{"compound": "Lu5GaS9", "space_group": "P-1", "system": "Lu-on-Ga antisite defect (LuGa)", "method": "r2SCAN with HSE06 band edges", "transition level above valence band (+1/0) [eV]": 0.87, "transition level below conduction band (+1/0) [eV]": 1.89}